DFT results

decomposition of surface-bound HCHO to surface-bound CH2 and O on Mo(110) with 1.8 coadsorbed CH2CHCHCH2 per nm², 1.12 nm² cell
functional: rev-vdW-DF2
remark: the layer has a lower arrangement that the search missed
C-O distance in the transition state (breaking bond): 1.90 Å
magnitude of the transition state's imaginary frequency (rigid slab): 514 cm-1
net Bader charge on the adsorbate in the transition state: -1.30 e
zero-point correction to the forward barrier: -0.07 eV

the reaction HCHO* → CH2* + O* on Ru(0001) precovered with 5.9 Cl per nm², 1.02 nm² cell
functional: rev-vdW-DF2
C-O distance in the transition state (breaking bond): 1.98 Å
magnitude of the transition state's imaginary frequency (rigid slab): 420 cm-1
net Bader charge on the adsorbate in the transition state: -0.75 e
zero-point correction to the forward barrier: -0.08 eV

the reaction HCOOH* → HCO* + OH* on Rh(111) precovered with 1.3 acac per nm², 1.57 nm² cell, acac: acetylacetonate
functional: rev-vdW-DF2
remark: the barrier may be too high, as the path starts above the reactants' lowest state
C-O distance in the transition state (breaking bond): 2.02 Å
magnitude of the transition state's imaginary frequency (rigid slab): 248 cm-1
net Bader charge on the adsorbate in the transition state: -0.58 e
zero-point correction to the forward barrier: -0.05 eV

reaction CHOH* → CH* + OH* on Al-terminated D0₂₃-ZrAl3(110)
functional: rev-vdW-DF2
C-O distance in the transition state (breaking bond): 1.88 Å
magnitude of the transition state's imaginary frequency (rigid slab): 317 cm-1
net Bader charge on the adsorbate in the transition state: -1.72 e
zero-point correction to the forward barrier: -0.04 eV